Simulation summary

HSE12s+SOC run on LaRu2AsP in I4mm, No. 107 finished: D(E) averaged from about 0.2 eV below to about 0.2 eV above E_F = 0.391 states/eV per atom
AM05 run on NbNi3 in Pmmn, No. 59 finished: D(E) averaged from about 0.2 eV below to about 0.2 eV above E_F = 0.659 states/eV per atom